formula  case  method  remark  result
amorphous In-Zn-O with In:Zn = 2:1  Zn atom (bonded to 5 O at 1.97 to 2.14 Å), defect-free quenched configuration #3  LAK on r²SCAN geometries  such values missed their lab check; a learned potential made the glass  quadrupole coupling C_Q of ⁶⁷Zn 10.8 MHz
interstitial O in a non-crystalline In-Ga-Zn mixed oxide (In:Ga:Zn = 1:3:6 by moles of metal)  at the position where it settles into a peroxide moiety at charge 0, one O bridging Zn atoms at 1.96 and 1.98 Å, the other bridging Zn atoms at 2.01 and 2.07 Å  HSE06 hybrid DFT  a learned potential made the glass; not checked against measurements, and a related check on crystals missed; a single hole may be bound too weakly; one site in one model; includes a lasting rearrangement of the glass  effective correlation energy U -0.75 eV